Calculated properties

When Na<sub>5</sub>MoO<sub>4</sub>N (Cmcm) is calculated with r2SCAN, the bulk modulus is 64 GPa.
When AgGeIrO<sub>6</sub> (C2/c) is calculated with r2SCAN, the bulk modulus is 113 GPa.
We ran r2SCAN on YbGaAl (P63/mmc) and found that its bulk modulus is 62 GPa.
We ran r2SCAN on ScCu<sub>2</sub>Si (Cmcm) and found that its bulk modulus is 127 GPa.